Relaxed structures from a DFT study of O on P's site at the Ga core of the 30° Shockley partial in GaP (F-43m)

They can include metastable forms and reference structures, such as a clean host or a free molecule. Learned potentials proposed many of the starting structures, and made any amorphous part.

The defect in the perfect supercell (Ga288OP287, charge -1), relaxed in r2SCAN:
576
Lattice="20.0321 -18.8864 0 20.0321 18.8864 0 0 0 15.4207" pbc="T T T"
P 22.251 -13.383 -0.001
Ga 24.476 -12.598 0.003
P 24.468 -10.24 0.007
Ga 26.691 -9.457 0.012
Ga 20.028 -9.442 0.001
P 20.028 -7.08 0.004
P 26.668 -7.104 0.021
Ga 15.579 -6.293 0
Ga 22.255 -6.295 0.007
Ga 28.884 -6.323 0.026
P 28.852 -3.973 0.034
P 15.582 -3.931 0.002
P 22.263 -3.934 0.008
Ga 24.497 -3.153 0.005
Ga 17.809 -3.143 0.005
P 11.13 -0.785 0
P 17.809 -0.782 0.005
P 24.493 -0.792 0.006
Ga 13.356 0.005 0.003
Ga 20.038 0.002 0.006
P 26.718 2.347 0
P 6.676 2.359 -0.001
P 13.356 2.365 0.004
P 20.035 2.364 0.004
Ga 8.902 3.148 0.003
Ga 22.264 3.146 0.003
Ga 15.58 3.159 0.005
P 8.899 5.507 0.006
P 15.576 5.521 0.004
P 22.259 5.508 -0.001
Ga 11.126 6.297 0.01
Ga 17.803 6.306 0
P 11.117 8.653 0.012
Ga 13.332 9.472 -0.001
P 13.319 11.837 0.014
Ga 34.484 -3.164 1.832
Ga 18.913 -15.743 1.917
P 18.914 -13.381 1.922
P 25.592 -13.382 1.93
Ga 14.464 -12.597 1.919
Ga 21.139 -12.594 1.926
P 14.464 -10.233 1.923
P 21.136 -10.233 1.93
P 27.813 -10.237 1.938
Ga 16.689 -9.443 1.926
Ga 23.362 -9.447 1.935
Ga 30.038 -9.446 1.942
P 10.014 -7.085 1.922
P 16.69 -7.081 1.928
P 23.354 -7.087 1.941
P 30.032 -7.091 1.947
Ga 12.24 -6.295 1.925
Ga 18.917 -6.293 1.932
Ga 25.579 -6.303 1.949
P 32.261 -3.965 1.909
P 5.563 -3.939 1.917
P 12.243 -3.933 1.926
P 18.922 -3.931 1.934
Ga 7.788 -3.149 1.921
Ga 14.47 -3.144 1.93
Ga 21.151 -3.147 1.936
P 1.107 -0.789 1.913
P 7.791 -0.788 1.924
P 14.47 -0.783 1.931
P 21.151 -0.785 1.935
P 27.832 -0.804 1.929
P 34.493 -0.798 1.9
Ga 30.085 -0.085 1.878
Ga 3.333 -0.005 1.919
Ga 10.016 0.001 1.927
Ga 16.697 0.007 1.933
Ga 23.382 -0.005 1.934
Ga 36.715 -0.007 1.904
P 30.064 2.301 1.904
P 3.336 2.356 1.923
P 10.016 2.361 1.93
P 16.694 2.368 1.932
P 23.376 2.357 1.931
P 36.721 2.356 1.914
Ga 5.561 3.144 1.927
Ga 25.606 3.136 1.927
Ga 32.276 3.129 1.909
Ga 12.242 3.152 1.933
Ga 18.922 3.153 1.931
P 12.24 5.511 1.936
P 18.917 5.514 1.928
P 25.6 5.5 1.925
P 32.272 5.496 1.918
Ga 7.786 6.292 1.934
Ga 14.462 6.313 1.93
Ga 21.145 6.297 1.926
Ga 27.828 6.282 1.923
P 27.823 8.646 1.922
P 14.452 8.676 1.927
P 21.141 8.658 1.921
Ga 23.369 9.44 1.921
Ga 30.047 9.439 1.922
Ga 16.676 9.47 1.912
P 16.662 11.833 1.89
P 23.366 11.802 1.916
Ga 18.893 12.604 1.905
Ga 25.593 12.586 1.919
P 18.861 14.963 1.86
Ga 21.103 15.736 1.892
Ga 32.265 -6.313 1.966
P 25.577 -3.943 1.951
Ga 27.799 -3.162 1.962
P 20.029 -16.527 3.845
Ga 22.254 -15.741 3.85
P 15.578 -13.381 3.847
P 11.127 -10.237 3.848
Ga 13.352 -9.445 3.85
Ga 8.9 -6.298 3.849
P 8.903 -3.936 3.848
P 35.592 -3.93 3.789
Ga 4.438 -3.151 3.837
P 4.45 -0.79 3.846
P 31.169 -0.806 3.849
P 37.833 -0.789 3.833
Ga 33.392 -0.013 3.834
P 33.387 2.352 3.84
Ga 28.954 3.108 3.838
Ga 35.61 3.142 3.843
P 28.943 5.48 3.844
Ga 31.162 6.285 3.845
P 17.794 8.671 3.842
P 24.482 8.651 3.849
Ga 26.709 9.434 3.849
Ga 20.023 9.451 3.844
P 20.017 11.812 3.833
P 26.707 11.797 3.847
Ga 15.572 12.599 3.839
Ga 22.245 12.592 3.839
P 22.239 14.952 3.822
Ga 17.788 15.735 3.815
Ga 20.025 18.883 3.84
P 22.254 -13.38 3.853
Ga 17.802 -12.593 3.85
Ga 24.48 -12.592 3.858
P 17.802 -10.23 3.854
P 24.478 -10.232 3.862
Ga 20.027 -9.443 3.858
Ga 26.705 -9.445 3.866
P 13.353 -7.083 3.852
P 20.026 -7.081 3.862
P 26.702 -7.086 3.872
Ga 15.579 -6.293 3.856
Ga 22.252 -6.295 3.869
Ga 28.931 -6.302 3.876
P 15.584 -3.931 3.858
P 22.256 -3.934 3.871
P 28.931 -3.942 3.881
Ga 24.483 -3.152 3.881
Ga 31.161 -3.165 3.855
Ga 11.129 -3.147 3.853
Ga 17.812 -3.142 3.863
P 11.131 -0.785 3.855
P 17.81 -0.78 3.862
P 24.495 -0.791 3.864
Ga 6.675 -0.002 3.851
Ga 13.356 0.005 3.858
Ga 20.04 0.002 3.864
Ga 26.729 -0.013 3.862
P 26.718 2.349 3.856
P 6.676 2.359 3.854
P 13.356 2.365 3.86
P 20.035 2.364 3.861
Ga 8.902 3.148 3.858
Ga 22.265 3.145 3.86
Ga 15.58 3.159 3.859
P 8.901 5.507 3.861
P 15.576 5.521 3.859
P 22.258 5.507 3.855
Ga 11.126 6.297 3.864
Ga 17.802 6.309 3.852
Ga 24.487 6.288 3.853
P 11.124 8.655 3.868
Ga 13.35 9.444 3.87
P 13.351 11.799 3.885
Ga 34.497 -3.15 5.733
P 18.917 14.955 5.743
Ga 18.917 -15.739 5.774
P 18.918 -13.377 5.778
P 25.595 -13.378 5.785
Ga 14.466 -12.593 5.775
Ga 21.143 -12.59 5.781
P 14.465 -10.23 5.778
P 21.142 -10.228 5.785
P 27.82 -10.229 5.793
Ga 16.69 -9.441 5.781
Ga 23.369 -9.441 5.79
Ga 30.047 -9.439 5.798
P 10.013 -7.085 5.776
P 16.691 -7.079 5.784
P 23.37 -7.081 5.794
P 30.046 -7.082 5.804
Ga 12.239 -6.295 5.779
Ga 18.917 -6.291 5.79
Ga 25.6 -6.296 5.803
Ga 32.273 -6.29 5.811
P 5.56 -3.938 5.765
P 12.242 -3.933 5.781
P 18.925 -3.929 5.793
P 25.609 -3.936 5.805
P 32.272 -3.933 5.803
Ga 27.843 -3.158 5.824
Ga 7.786 -3.149 5.773
Ga 14.468 -3.143 5.784
Ga 21.157 -3.146 5.803
P 1.112 -0.787 5.767
P 7.791 -0.788 5.778
P 14.47 -0.782 5.786
P 21.155 -0.784 5.793
P 27.835 -0.797 5.795
P 34.501 -0.788 5.765
Ga 3.337 -0.001 5.773
Ga 10.016 0.001 5.782
Ga 16.695 0.011 5.789
Ga 23.388 -0.005 5.796
Ga 30.065 -0.022 5.789
Ga 36.725 -0.003 5.765
P 30.058 2.343 5.781
P 3.339 2.36 5.777
P 10.017 2.362 5.785
P 16.691 2.374 5.791
P 23.38 2.357 5.788
P 36.725 2.36 5.771
Ga 5.564 3.148 5.781
Ga 25.611 3.135 5.789
Ga 32.28 3.138 5.772
Ga 12.242 3.153 5.788
Ga 18.92 3.157 5.786
P 12.24 5.513 5.792
P 18.914 5.519 5.783
P 25.601 5.498 5.781
P 32.275 5.503 5.774
Ga 7.789 6.298 5.789
Ga 14.466 6.304 5.793
Ga 21.143 6.3 5.781
Ga 27.832 6.272 5.776
P 27.824 8.64 5.775
P 14.463 8.661 5.798
P 21.137 8.661 5.775
Ga 23.366 9.442 5.774
Ga 30.046 9.439 5.774
Ga 16.688 9.452 5.777
P 16.687 11.809 5.768
P 23.362 11.803 5.769
Ga 18.912 12.595 5.767
Ga 25.59 12.587 5.772
Ga 21.141 15.738 5.757
P 35.63 -3.93 7.646
P 20.035 -16.523 7.701
Ga 22.259 -15.737 7.705
P 15.581 -13.376 7.702
P 22.259 -13.375 7.709
Ga 17.806 -12.588 7.705
Ga 24.484 -12.587 7.713
P 11.127 -10.23 7.702
P 17.806 -10.226 7.708
P 24.484 -10.227 7.717
Ga 13.352 -9.442 7.705
Ga 20.032 -9.438 7.712
Ga 26.711 -9.436 7.722
P 13.352 -7.08 7.707
P 20.033 -7.077 7.715
P 26.715 -7.078 7.729
Ga 8.899 -6.298 7.703
Ga 15.578 -6.292 7.71
Ga 22.262 -6.291 7.722
Ga 28.947 -6.292 7.741
P 8.9 -3.936 7.703
P 15.581 -3.93 7.712
P 22.283 -3.93 7.729
Ga 4.454 -3.15 7.694
Ga 11.127 -3.146 7.707
Ga 17.808 -3.141 7.716
P 4.455 -0.787 7.7
P 11.13 -0.785 7.71
P 17.809 -0.779 7.716
P 24.503 -0.791 7.726
P 31.178 -0.799 7.722
P 37.842 -0.783 7.692
Ga 0.001 0.001 7.697
Ga 6.679 0.001 7.705
Ga 13.356 0.006 7.714
Ga 20.039 0.005 7.717
Ga 26.739 -0.02 7.737
Ga 33.401 -0.008 7.708
P 26.723 2.346 7.719
P 6.679 2.362 7.709
P 13.355 2.367 7.716
P 20.035 2.367 7.714
P 33.392 2.358 7.699
Ga 22.264 3.148 7.714
Ga 28.954 3.119 7.721
Ga 35.614 3.148 7.7
Ga 8.904 3.152 7.713
Ga 15.578 3.165 7.721
P 8.903 5.512 7.717
P 15.572 5.529 7.729
P 22.258 5.51 7.708
P 28.942 5.489 7.709
Ga 11.128 6.306 7.72
Ga 17.802 6.307 7.714
Ga 24.487 6.29 7.707
Ga 31.161 6.294 7.7
P 11.127 8.665 7.727
P 17.796 8.667 7.711
P 24.481 8.653 7.703
Ga 20.025 9.449 7.705
Ga 26.71 9.434 7.702
Ga 13.351 9.46 7.727
P 13.352 11.815 7.739
P 20.023 11.808 7.7
P 26.707 11.798 7.7
Ga 15.577 12.599 7.699
Ga 22.251 12.591 7.699
P 22.264 14.952 7.684
Ga 17.816 15.742 7.675
P 28.957 -3.935 7.755
Ga 24.526 -3.153 7.751
Ga 31.189 -3.16 7.784
Ga 18.921 -15.735 9.629
P 18.921 -13.373 9.632
P 25.599 -13.374 9.64
Ga 14.467 -12.587 9.629
Ga 21.146 -12.586 9.636
P 14.466 -10.225 9.632
P 21.146 -10.224 9.639
P 27.824 -10.224 9.649
Ga 16.692 -9.438 9.635
Ga 23.373 -9.436 9.644
P 10.013 -7.083 9.632
P 16.692 -7.077 9.637
P 23.375 -7.076 9.647
Ga 12.239 -6.294 9.635
Ga 18.918 -6.29 9.641
P 5.563 -3.937 9.627
P 12.241 -3.933 9.636
P 18.923 -3.929 9.642
Ga 34.528 -3.168 9.579
Ga 7.788 -3.148 9.632
Ga 14.467 -3.144 9.639
Ga 21.153 -3.145 9.647
P 1.121 -0.784 9.622
P 7.792 -0.787 9.634
P 14.469 -0.782 9.641
P 21.152 -0.783 9.645
P 34.506 -0.789 9.633
Ga 3.343 0.002 9.627
Ga 10.017 0.004 9.638
Ga 16.695 0.008 9.643
Ga 23.384 -0.003 9.649
Ga 36.723 0 9.622
P 30.069 2.322 9.649
P 3.343 2.364 9.632
P 10.018 2.365 9.64
P 16.694 2.37 9.645
P 23.377 2.359 9.642
P 36.731 2.365 9.625
Ga 25.608 3.138 9.643
Ga 5.567 3.152 9.636
Ga 12.243 3.158 9.643
Ga 18.922 3.155 9.642
Ga 32.276 3.155 9.623
P 12.241 5.519 9.647
P 18.917 5.516 9.64
P 25.6 5.502 9.636
P 32.273 5.515 9.626
Ga 7.792 6.304 9.644
Ga 21.145 6.298 9.637
Ga 27.828 6.283 9.634
P 27.823 8.648 9.631
P 21.141 8.659 9.633
Ga 23.369 9.442 9.631
Ga 30.046 9.44 9.631
Ga 16.681 9.464 9.64
P 16.674 11.82 9.64
P 23.367 11.804 9.627
Ga 18.905 12.6 9.629
Ga 25.594 12.587 9.628
P 18.94 14.959 9.598
Ga 21.157 15.74 9.612
Ga 30.047 -9.42 9.654
P 30.053 -7.067 9.671
Ga 25.605 -6.286 9.659
Ga 32.28 -6.257 9.671
P 25.665 -3.93 9.677
P 32.307 -3.918 9.735
P 27.855 -0.81 9.664
Ga 30.096 -0.062 9.689
Ga 14.457 6.334 9.659
P 14.445 8.704 9.678
Ga 27.942 -3.178 9.758
P 35.671 -3.905 11.495
P 37.856 -0.774 11.543
Ga 0.007 0.007 11.548
P 33.398 2.4 11.544
Ga 17.837 15.751 11.526
P 20.039 -16.517 11.556
Ga 22.261 -15.733 11.559
P 15.586 -13.363 11.556
P 22.26 -13.372 11.563
Ga 17.809 -12.581 11.559
Ga 24.485 -12.584 11.567
P 11.128 -10.232 11.559
P 17.807 -10.221 11.562
P 24.486 -10.224 11.571
Ga 13.353 -9.443 11.561
Ga 20.032 -9.437 11.566
Ga 26.712 -9.429 11.575
P 13.353 -7.081 11.562
P 20.031 -7.076 11.569
P 26.719 -7.071 11.579
Ga 8.9 -6.297 11.56
Ga 15.579 -6.292 11.565
Ga 22.258 -6.292 11.572
Ga 28.937 -6.228 11.594
P 8.902 -3.935 11.56
P 15.582 -3.931 11.567
P 22.266 -3.931 11.572
Ga 24.501 -3.156 11.576
Ga 4.448 -3.15 11.556
Ga 11.128 -3.146 11.564
Ga 17.809 -3.143 11.57
P 31.228 -0.863 11.612
P 4.453 -0.788 11.557
P 11.13 -0.784 11.565
P 17.809 -0.781 11.57
P 24.498 -0.791 11.574
Ga 6.678 0.001 11.561
Ga 13.356 0.005 11.568
Ga 20.038 0.003 11.571
Ga 26.734 -0.015 11.58
Ga 33.393 0.051 11.56
P 26.72 2.35 11.569
P 6.679 2.362 11.564
P 13.355 2.367 11.57
P 20.035 2.365 11.569
Ga 22.264 3.147 11.569
Ga 28.951 3.126 11.566
Ga 8.905 3.154 11.568
Ga 15.58 3.161 11.571
Ga 35.623 3.164 11.551
P 8.905 5.514 11.572
P 15.577 5.523 11.574
P 22.259 5.509 11.565
P 28.941 5.493 11.562
Ga 11.131 6.311 11.574
Ga 17.804 6.308 11.568
Ga 24.487 6.291 11.563
Ga 31.162 6.292 11.558
P 11.124 8.672 11.582
P 17.798 8.668 11.565
P 24.483 8.653 11.559
Ga 20.026 9.449 11.56
Ga 26.71 9.437 11.559
Ga 13.326 9.536 11.615
P 20.024 11.809 11.555
P 26.708 11.8 11.557
Ga 15.557 12.638 11.567
Ga 22.251 12.592 11.555
P 22.255 14.953 11.551
P 29.182 -3.896 11.651
P 13.295 11.924 11.669
Ga 31.816 -3.217 12.052
Ga 34.221 -3.059 13.167
Ga 18.928 -15.723 13.483
P 18.924 -13.365 13.487
P 25.589 -13.384 13.495
Ga 14.467 -12.591 13.486
Ga 21.147 -12.584 13.491
P 14.466 -10.228 13.489
P 21.143 -10.224 13.494
P 27.801 -10.245 13.505
Ga 16.691 -9.44 13.491
Ga 23.369 -9.44 13.497
P 10.014 -7.084 13.487
P 16.691 -7.079 13.493
P 23.366 -7.081 13.5
P 29.968 -7.125 13.52
Ga 12.24 -6.295 13.49
Ga 18.918 -6.292 13.496
Ga 25.593 -6.294 13.5
P 5.563 -3.937 13.484
P 12.242 -3.933 13.491
P 18.922 -3.93 13.498
P 25.613 -3.936 13.5
Ga 27.864 -3.187 13.459
Ga 7.788 -3.148 13.488
Ga 14.469 -3.144 13.495
Ga 21.152 -3.147 13.499
P 1.113 -0.786 13.479
P 7.791 -0.787 13.489
P 14.469 -0.783 13.496
P 21.151 -0.785 13.499
P 27.844 -0.811 13.5
P 34.546 -0.728 13.451
Ga 3.336 -0.003 13.485
Ga 10.017 0.002 13.493
Ga 16.696 0.007 13.498
Ga 23.382 -0.005 13.498
Ga 30.083 -0.036 13.48
Ga 36.75 0.028 13.47
P 30.061 2.335 13.494
P 3.337 2.358 13.488
P 10.017 2.363 13.495
P 16.694 2.369 13.498
P 23.377 2.358 13.496
P 36.741 2.386 13.476
Ga 5.561 3.144 13.492
Ga 25.607 3.138 13.494
Ga 32.277 3.144 13.482
Ga 12.242 3.155 13.498
Ga 18.921 3.154 13.497
P 12.24 5.515 13.501
P 18.918 5.515 13.495
P 25.6 5.502 13.491
P 32.274 5.508 13.486
Ga 7.78 6.288 13.499
Ga 14.461 6.317 13.499
Ga 21.145 6.298 13.492
Ga 27.828 6.283 13.489
P 27.823 8.648 13.487
P 14.457 8.68 13.504
P 21.142 8.659 13.488
Ga 9.99 9.423 13.508
Ga 23.369 9.442 13.487
Ga 30.047 9.44 13.487
Ga 16.684 9.466 13.492
P 16.676 11.823 13.484
P 23.367 11.803 13.483
Ga 18.903 12.6 13.479
Ga 25.593 12.587 13.485
P 18.91 14.958 13.469
Ga 21.134 15.739 13.481
Ga 32.105 -6.185 13.621
O 31.653 -4.342 13.811
P 35.447 -3.877 15.219
Ga 17.687 15.738 15.34
P 20.029 -16.529 15.411
Ga 22.252 -15.744 15.416
P 15.576 -13.384 15.413
Ga 17.801 -12.593 15.415
P 11.127 -10.233 15.415
P 17.802 -10.23 15.419
Ga 13.352 -9.444 15.416
P 13.353 -7.081 15.418
Ga 8.901 -6.298 15.415
P 8.903 -3.936 15.415
Ga 31.105 -3.363 15.355
Ga 4.446 -3.151 15.411
Ga 11.129 -3.146 15.419
P 31.197 -0.936 15.36
P 4.451 -0.789 15.413
P 37.831 -0.786 15.397
Ga 6.676 -0.002 15.417
Ga 26.727 -0.019 15.416
Ga 33.393 -0.035 15.375
P 33.382 2.337 15.404
Ga 28.948 3.126 15.415
Ga 35.606 3.137 15.405
P 28.94 5.493 15.417
Ga 24.487 6.29 15.418
Ga 31.161 6.29 15.414
P 17.799 8.667 15.416
P 24.483 8.652 15.415
Ga 20.026 9.45 15.414
Ga 26.71 9.436 15.415
P 20.022 11.809 15.407
P 26.708 11.799 15.413
Ga 22.249 12.59 15.409
Ga 15.536 12.659 15.382
P 22.252 14.951 15.405
Ga 20.024 18.879 15.407
